interstitial H in amorphous InGaZnO4 of low density (5.24 g/cm³), mean over samples
functional: hybrid DFT (HSE06)
remark: a learned potential made the glass; not checked against measurements; the RPA puts such levels lower in energy
(+1/-1) CTL below the CBM (minimum-energy site for each charge, hydridic H only at -1): -0.65 eV